DFT results

## tetragonal PtPdTaTi in P4mm, #99
r²SCAN results
worst-axis ρ0λ: 20.3 ×10⁻¹⁶ Ω m²

## orthorhombic Mo3NbTa4 in Pmmm, #47
r²SCAN results
worst-axis ρ0λ: 8.95 ×10⁻¹⁶ Ω m²

## monoclinic La4Ge5Si2 in P2/m, #10
r²SCAN results
worst-axis ρ0λ: 33.0 ×10⁻¹⁶ Ω m²

## monoclinic Pd5Ba12O2 in C2/m, #12
r²SCAN results
worst-axis ρ0λ: 155 ×10⁻¹⁶ Ω m²